DFT results

Within rev-vdW-DF2, an ordered monolayer of the carboxylic acid C13H26O2 (R-COOH → RCOO* + H*, R = dodecyl, H* on a surface anion) on clean rutile TiO₂ (110) surface (remark: this kind of calculation missed its lab check; sensitive to the slab's thickness; at one density or more, not every molecule is bonded to the surface; at one density or more, protons moved, so the layer isn't quite the equation's product) is found to have a molecular areal density of lowest energy per molecule (candidates 2.61, 3.49 and 5.23) of 2.61 molecules/nm².